DFT results

copper (space group Fm-3m), (100) cleavage through a layer of substitutional Cd on Cu sites, 3.92 Cd per nm² or 1 per 4 primitive cells of the plane, neutral cell, cut between atomic planes 1.79 Å apart
functional: r2SCAN
remark: this method missed its lab check
E_seg per Cd atom (bulk → relaxed cleavage surface, negative values weaken cohesion): -1.06 eV
relative change in relaxed W_sep vs. the pure crystal: -19.2 %

rhodium (space group Fm-3m), (111) cleavage through a layer of substitutional Cd on Rh sites, 4.0 Cd per nm² or 1 per 4 primitive cells of the plane, neutral cell, cut between atomic planes 2.19 Å apart
functional: PBEsol on rescaled r2SCAN geometries
remark: the same calculation in r2SCAN missed its lab check; may be of another magnetic state
E_seg per Cd atom (bulk → relaxed cleavage surface, negative values weaken cohesion): -1.26 eV
relative change in relaxed W_sep vs. the pure crystal: -16.6 %